Al1 In1 Mg1 O4 (space group #160) / HSE / computed band gap E$_{g}$ 4.31 eV